First-principles data

Task: estimate the scalar-relativistic r²SCAN result for the isolated neutral Be–Lu diatomic system (lowest electronic state found).
Answer: ε_HOMO(R = 0.15 Å) -4.50 eV, ε_HOMO(R = 0.2 Å) -4.09 eV, ε_HOMO(R = 0.25 Å) -3.80 eV, ε_HOMO(R = 0.3 Å) -3.52 eV, ε_HOMO(R = 0.35 Å) -4.77 eV and ε_HOMO(R = 0.4 Å) -4.81 eV

Q: What does scalar-relativistic r²SCAN give for the isolated neutral O–Ti diatomic system (lowest electronic state found)?
A: The ε_HOMO(R = 0.9 Å) is -2.87 eV, the ε_HOMO(R = 1 Å) is -2.92 eV, the ε_HOMO(R = 1.1 Å) is -2.92 eV, the ε_HOMO(R = 1.2 Å) is -3.14 eV, the ε_HOMO(R = 1.3 Å) is -3.48 eV and the ε_HOMO(R = 1.4 Å) is -3.89 eV.

Q: What does scalar-relativistic r²SCAN give for the isolated neutral Mn–La diatomic system (lowest electronic state found)?
A: The ε_HOMO(R = 1.3 Å) is -2.96 eV, the ε_HOMO(R = 1.4 Å) is -2.47 eV, the ε_HOMO(R = 1.5 Å) is -2.15 eV, the ε_HOMO(R = 1.6 Å) is -2.80 eV, the ε_HOMO(R = 1.8 Å) is -2.97 eV and the ε_HOMO(R = 2 Å) is -3.14 eV.

Q: What does scalar-relativistic r²SCAN give for the isolated neutral Cr–Ru diatomic system (lowest electronic state found)?
A: The ε_HOMO(R = 0.6 Å) is -3.22 eV, the ε_HOMO(R = 0.7 Å) is -3.92 eV, the ε_HOMO(R = 0.8 Å) is -4.01 eV, the ε_HOMO(R = 0.9 Å) is -4.19 eV, the ε_HOMO(R = 1 Å) is -3.27 eV and the ε_HOMO(R = 1.1 Å) is -3.38 eV.